First-principles data

| Formula | Symmetry | Functional | Electron effective mass m* [m_e] |
|---|---|---|---|
| Ca2TmBiO6 | R3 | DFT (r2SCAN) | 0.67 |
| NaWF6 | C2/m | r²SCAN+U | 24.00 |
| KTlTeO3 | P-3 | DFT (r2SCAN) | 0.94 |
| Na2PbNpO6 | P21/c | DFT (r2SCAN) | 1.90 |
| Na4MgNp3N8 | R-3m | DFT (r2SCAN) | 3.80 |
| MgPaUO6 | P-31c | DFT (r2SCAN) | 25.00 |
| Ag25Bi3O18 | P-3 | DFT (r2SCAN) | 0.66 |
| indium selenoiodide | P3m1 | r²SCAN+rVV10 | 0.45 |
| P-phase sodium niobate | Pbcm | DFT (r2SCAN) | 0.64 |
| K3Y2PuO6 | C2/m | DFT (r2SCAN) | 31.00 |
| DyErO2Te | P21/m | DFT (r2SCAN) | 0.63 |
| La2ScAlO6 | P21/c | DFT (r2SCAN) | 4.30 |
| Sr6ZnIr2O12 | C2/m | DFT (r2SCAN) | 2.10 |
| Rb2Y2BiO6 | C2/m | DFT (r2SCAN) | 1.80 |
| Cm2Br3 | C2/m | r²SCAN+rVV10 | 5.30 |
| RbGdZnSe3 | Cmcm | r²SCAN+rVV10 | 4.60 |
| Ag2BiAlS4 | Pmn21 | DFT (r2SCAN) | 0.57 |
| Tl3Ho2PuS6 | C2/m | r²SCAN+rVV10 | 18.00 |
| Fr5H3Br2 | C2/m | r²SCAN+rVV10 | 0.63 |
| C14H18N6 | P-1 | r²SCAN+rVV10 | 3.40 |
| BaSi7P10 | P1 | DFT (r2SCAN) | 0.39 |
| CdSnCl4 | P2/m | r²SCAN+rVV10 | 0.70 |
| Pb10O4(BO3)3I3 | Cc | DFT (r2SCAN) | 0.50 |
| CuMgO2 | P21/m | DFT (r2SCAN) | 2.50 |